First-principles data

optB86b-vdW predicts that Al$_{4}$NAs$_{3}$ in Amm2 (+1.5% (001) biaxial strain, out-of-plane dimension fixed) (remark: doubtful: the average over energy may be far from the value at the Fermi level itself, and can even change the other way) has an electronic DOS in a window of about ±0.2 eV centered on the Fermi energy of 0.112 states/eV per atom.

vdW-DF3-opt1 predicts that La$_{4}$CuIn$_{3}$ in Pmm2 has an electronic DOS in a window of about ±0.2 eV centered on the Fermi energy of 1.062 states/eV per atom.

WC gives VRh$_{2}$Ni in P4/mmm an electronic DOS in a window of about ±0.2 eV centered on the Fermi energy of 0.986 states/eV per atom and a Fermi velocity averaged over the Fermi surface of 2.643 10⁵ m/s.

WC gives Nb$_{2}$GaC MAX phase in P6$_{3}$/mmc an electronic DOS in a window of about ±0.2 eV centered on the Fermi energy of 0.440 states/eV per atom.